Formula & Symmetry & Case & Theory & Remark & Relaxation volume ΔV_rel [Å3] \\
\hline
cubic nickel (Ni) & Fm-3m & diffusion of interstitial oxygen, ferromagnetic phase, highest saddle-point configuration of the 3D diffusion pathway, 4 Ni in the first shell of O & RPBE & rough, from a coarse k-mesh & 12.3 \\